First-principles data

monoclinic Cs4PbSnSe6 (Cm) (biaxial ε_∥ = +1%, (001) plane) was studied in DFT-PBE, where its distance from Cs to its farthest first-shell neighbor equals 4.531 angstrom and its strain perpendicular to the (001) plane equals -0.665 %.
Within DFT-r2SCAN, CsCu2Br3 (Cmcm) (-1% uniaxial strain along [010]) is found to have a distance from Cs to its farthest first-shell neighbor of 3.841 angstrom and a mean transverse normal strain of 0.271 %.
Cs2Sn2Br3I3 (Pmmm) (+0.75% biaxial strain in the (001) plane) was studied in DFT-PBE, where its distance from Cs to its farthest first-shell neighbor equals 4.521 angstrom and its strain perpendicular to the (001) plane equals -0.221 %.